r2SCAN meta-GGA predicts that C12H10Br2N2Zn (P-1) has a r2SCAN gap without the coupling of 2.19 eV.
r2SCAN meta-GGA gives Co12 P7 Zr2 (P-6, no. 174) a magnetisation of 0.36 T and a spin polarisation at Fermi level of 31 %.